Calculated properties

* rhombohedral Co1 Mg2 Zn3 (R-3m): r2SCAN nearest-neighbour Co–Zn distance 2.51 Å, nearest-neighbour Mg–Zn distance 2.90 Å
* orthorhombic Co1 Cs2 F6 K1 (Immm): r2SCAN+U nearest-neighbour Co–F distance 1.92 Å, nearest-neighbour K–F distance 2.57 Å, nearest-neighbour Cs–F distance 3.18 Å
* CaLa3Sb4 (Pm-3m): r2SCAN+rVV10 nearest-neighbour Ca–Sb distance 3.25 Å, nearest-neighbour La–Sb distance 3.25 Å
* rhombohedral Au1 Bi2 Cs3 Rb2 (R-3m): r2SCAN+rVV10 nearest-neighbour Au–Bi distance 2.74 Å, nearest-neighbour Rb–Bi distance 3.74 Å, nearest-neighbour Cs–Au distance 3.76 Å, nearest-neighbour Cs–Rb distance 3.96 Å
* hexagonal Gd1 Rb1 Se2 (P6₃/mmc): r2SCAN+rVV10 nearest-neighbour Gd–Se distance 2.91 Å, nearest-neighbour Rb–Se distance 3.41 Å
* rhombohedral Co2 Ni1 Ta1 (R-3m): r2SCAN NN Co–Co separation 2.43 Å, nearest-neighbour Co–Ni distance 2.51 Å, nearest-neighbour Ta–Co distance 2.52 Å, nearest-neighbour Ta–Ni distance 2.57 Å
* Nb2Te2S (P21/m): r2SCAN nearest-neighbour Nb–S distance 2.42 Å, nearest-neighbour Nb–Te distance 2.76 Å
* rhombohedral Bi1 C1 Zr6 (R-3): r2SCAN nearest-neighbour Zr–C distance 2.27 Å, nearest-neighbour Zr–Bi distance 3.16 Å
* tetragonal Fe1 Mo2 Ta3 (P4/mmm): r2SCAN nearest-neighbour Ta–Fe distance 2.71 Å, nearest-neighbour Ta–Mo distance 2.75 Å
* RuZnP (Pnma): r2SCAN nearest-neighbour Ru–P distance 2.30 Å, nearest-neighbour Zn–P distance 2.57 Å
* monoclinic Ca3 La2 N6 Pu1 (C2/m): r2SCAN nearest-neighbour Pu–N distance 2.08 Å, nearest-neighbour Ca–N distance 2.51 Å, nearest-neighbour La–N distance 2.53 Å
* rhombohedral Co10 Cr1 Ge5 Ti4 (R-3m): r2SCAN nearest-neighbour Co–Ge distance 2.46 Å, nearest-neighbour Ti–Co distance 2.46 Å, nearest-neighbour Cr–Co distance 2.49 Å
* tetragonal Ba2 Ga3 In4 Sn1 (P-4m2): r2SCAN nearest-neighbour In–Ga distance 2.70 Å, nearest-neighbour In–Sn distance 2.91 Å, nearest-neighbour Ba–In distance 3.72 Å
* orthorhombic Ga4 Ti3 Zn1 (Pmna): r2SCAN nearest-neighbour Ti–Ga distance 2.72 Å, nearest-neighbour Zn–Ga distance 2.76 Å
* orthorhombic Lu1 Mn2 (Cmcm): r2SCAN NN Mn–Mn separation 2.64 Å, nearest-neighbour Lu–Mn distance 3.06 Å
* La4Ti3O8S4 (C2): r2SCAN nearest-neighbour Ti–O distance 1.77 Å, nearest-neighbour Ti–S distance 2.34 Å, nearest-neighbour La–O distance 2.49 Å, nearest-neighbour La–S distance 2.88 Å
* cubic As12 Fe4 Sn1 (Im-3): r2SCAN nearest-neighbour Fe–As distance 2.38 Å, nearest-neighbour Sn–As distance 3.15 Å
* monoclinic Er1 H1 O5 S1 (P2₁/c): r2SCAN nearest-neighbour H–O distance 0.97 Å, nearest-neighbour S–O distance 1.46 Å, nearest-neighbour Er–O distance 2.22 Å
* monoclinic Bi3 Sb1 Te2 (C2/c): r2SCAN+rVV10 nearest-neighbour Bi–Sb distance 3.10 Å, nearest-neighbour Bi–Te distance 3.15 Å
* monoclinic Cr3 Cs1 S5 (C2/m): r2SCAN nearest-neighbour Cr–S distance 2.35 Å, nearest-neighbour Cs–S distance 3.40 Å
* rhombohedral Co9 Hf2 Zr1 (R-3m): r2SCAN NN Co–Co separation 2.38 Å, nearest-neighbour Hf–Co distance 2.76 Å, nearest-neighbour Zr–Co distance 2.78 Å
* orthorhombic Ca2 Pd7 Si4 (Pmn2₁): r2SCAN nearest-neighbour Pd–Si distance 2.34 Å, nearest-neighbour Ca–Si distance 3.03 Å
* orthorhombic Mg1 Mn3 Pd4 (Fmmm): r2SCAN nearest-neighbour Mn–Pd distance 2.69 Å, nearest-neighbour Mg–Pd distance 2.72 Å
* tetragonal Fe2 Nb1 Sc1 (P4/mmm): r2SCAN nearest-neighbour Nb–Fe distance 2.61 Å, nearest-neighbour Sc–Fe distance 2.77 Å
* K3Tl3MnBr8 (R-3m): r2SCAN+U+rVV10 nearest-neighbour Mn–Br distance 2.74 Å, nearest-neighbour K–Br distance 3.21 Å, nearest-neighbour Tl–Br distance 3.29 Å
* hexagonal As1 Bi1 C2 Ti4 (P-6m2): r2SCAN nearest-neighbour Ti–C distance 2.15 Å, nearest-neighbour Ti–As distance 2.61 Å, nearest-neighbour Ti–Bi distance 3.02 Å
* monoclinic Na3 Np2 Se6 Y1 (C2/m): r2SCAN+rVV10 nearest-neighbour Y–Se distance 2.88 Å, nearest-neighbour Np–Se distance 2.93 Å, nearest-neighbour Na–Se distance 3.00 Å
* monoclinic Br7 Sb1 Tl4 (C2/m): r2SCAN+rVV10 nearest-neighbour Sb–Br distance 2.75 Å, nearest-neighbour Tl–Br distance 3.15 Å
* orthorhombic Ir3 Li1 (Imm2): r2SCAN nearest-neighbour Li–Ir distance 2.58 Å
* orthorhombic Ag2 Al1 Mg2 (Immm): r2SCAN nearest-neighbour Ag–Al distance 2.60 Å, nearest-neighbour Mg–Ag distance 2.84 Å
* monoclinic zinc chromate (C2/m): r2SCAN nearest-neighbour Cr–O distance 1.61 Å, nearest-neighbour Zn–O distance 2.00 Å
* orthorhombic Bi1 C1 Ga1 Y4 (Cmcm): r2SCAN nearest-neighbour Y–C distance 2.39 Å, nearest-neighbour Y–Ga distance 3.11 Å, nearest-neighbour Y–Bi distance 3.14 Å